LiWN2 (P63/mmc, #194) by DFT (r2SCAN) => shear modulus 92 GPa, Young's modulus 236 GPa
GeO(SeO3) (Pnma) by DFT (r2SCAN) => electronic permittivity 3.65